Computed values

r2SCAN predicts that PrIr2Ga2 (space group P4/nmm) (remark: 4f moments left out) has a magnetic moment per atom of 0.00 Bohr magnetons per atom.
r2SCAN gives Zr2CdIn3 (space group Cmmm) a magnetic moment per atom of 0.00 Bohr magnetons per atom.
r²SCAN+rVV10 gives pyrite-type Ir3Te8 (space group R-3) a magnetic moment per atom of 0.00 Bohr magnetons per atom.
r²SCAN+rVV10 predicts that LiCa3Sn3 (space group C2/m) has a magnetic moment per atom of 0.00 Bohr magnetons per atom.
HSE06 gives La11BiGa20O48 (space group F222) a magnetic moment per atom of 0.00 Bohr magnetons per atom.
r2SCAN predicts that arsenopyrite-type FeAsTe has a magnetic moment per atom of 0.00 Bohr magnetons per atom.
optB86b-vdW predicts that CuTa2S4 (space group Pmn21) has a magnetic moment per atom of 0.00 Bohr magnetons per atom.
r2SCAN predicts that 2H-LiTaS2 (space group P63/mmc) has a magnetic moment per atom of 0.00 Bohr magnetons per atom.
r2SCAN predicts that CaMgS2 (space group R-3m) has a magnetic moment per atom of 0.00 Bohr magnetons per atom.
r2SCAN gives InAlGeS (space group I212121) a magnetic moment per atom of 0.00 Bohr magnetons per atom.
r²SCAN+rVV10 predicts that Cd2AuGaTe2S2 (space group Cm) has a magnetic moment per atom of 0.00 Bohr magnetons per atom.
r²SCAN+rVV10 gives Er4PdHg (space group F-43m) (remark: 4f moments left out) a magnetic moment per atom of 0.00 Bohr magnetons per atom.
r²SCAN+rVV10 gives C4N6 (space group Cmce) a magnetic moment per atom of 0.00 Bohr magnetons per atom.
HSE06 predicts that RbBaP (space group P4/nmm) has a magnetic moment per atom of 0.00 Bohr magnetons per atom.
r²SCAN+rVV10 predicts that sulvanite-type copper tantalum telluride has a magnetic moment per atom of 0.00 Bohr magnetons per atom.
HSEsol predicts that Sr7PbTa16O48 (space group Cm) has a magnetic moment per atom of 0.00 Bohr magnetons per atom.